First-principles data

With r²SCAN, we obtain for BaMg₂F₈ (C2/m, no. 12) a mean atoms-in-molecules (AIM) charge on Ba of 1.75 e, a mean atoms-in-molecules (AIM) charge on Mg of 1.80 e and a mean atoms-in-molecules (AIM) charge on F of -0.67 e.